## W2Co2Cu3Ni (space group #69)
DFT (PBEsol) results
transverse acoustic velocity v_T in polycrystalline form: 1.560 km/s
Debye temperature derived from elastic moduli: 230.8 K